Computed values

Within r2SCAN+rVV10, a 2D form of SSeZr (remark: doubtful) is found to have an ionization energy of 6.82 eV.
Within HSE06, a sheet of TiS2 is found to have an ionization energy of 6.25 eV.
A 2D form of Br3In2P3Si2 (on the lattice of Al2Si2P3Br3) was studied in N12-SX (remark: doubtful), where its ionization energy equals 5.84 eV.
A sheet of Bi2O2ClBr (-2% biaxial strain in its plane) was studied in PBEsol (remark: doubtful), where its ionization energy equals 7.15 eV.